Computed values

r²SCAN predicts that an In atom (neighbours O at 2.13, 2.13, 2.16 and 2.20 Å; nearest metal Zn at 2.82 Å; 3.67 Å from the defect) with the most spin in its sphere at an O vacancy holding one H (charge 0; as H on metal; the missing O was bonded to 1 In, 2 Ga and 1 Zn; nearest metals Ga at 1.8 Å, In at 2.5 Å, Ga at 2.6 Å, Zn at 2.6 Å and Zn at 3.3 Å) in underdense amorphous InGaZnO4 of density 5.53 g/cm³ (remark: not checked against measurements; a learned potential made the glass; it may ionize in a larger cell; this method's Ga and In couplings were 30 to 70% too small in two measured radicals; the isotropic part lacks core polarization; this form is never the stable one in HSE06) has a ¹¹⁵In hyperfine tensor average (A_xx + A_yy + A_zz)/3 of 4438 MHz, an A_min(¹¹⁵In) (hyperfine principal value of smallest magnitude) of 4344 MHz, a middle eigenvalue of the In-115 hyperfine matrix (ordered by magnitude) of 4346 MHz and a ¹¹⁵In hyperfine interaction along the principal axis of strongest coupling of 4624 MHz.
ωB97M-V//r2SCAN+rVV10 gives the reaction O-H* + Ru(C6H6)(chd) → O-Ru(C6H6)(chd·H)* (Ru(C6H6)(chd) = (benzene)(1,3-cyclohexadiene)ruthenium) at a full inhibitor layer of acetic acid (bound by AcOH + OH* → C2H3O2* + H2O; 0.7 per nm²) on methylated amorphous SiO2 with 2.8 × 10¹⁴ Si-CH3/cm² and 1.4 × 10¹⁴ OH/cm² (SiOCH model) (simulation cell cross-section 1.45 nm²) (remark: not checked against measurements; one patch of a glass that a learned potential made; the slab may have a lower form) a reaction energy from the separated reactants to the adsorbed products of 0.60 eV.